{"formula": "α-cristobalite SiO2(101) with 4.9 Q³ silanols/nm²", "case": "C atom (in C6H14O3V; bonded to H, O and 2 C; one of 2 alike) of the adsorbed product of the step O-H* + VO(OiPr)3 → O-VO(OiPr)2* + iPrOH, coverage 0.61 per nm²", "xc": "r2SCAN+rVV10", "remark": "the product may have lower forms", "bond length C-H [Å]": 1.09, "bond length C-O [Å]": 1.45, "bond length C-C [Å]": 1.51, "height above the adsorbate-free surface's top heavy atom [Å]": 2.3}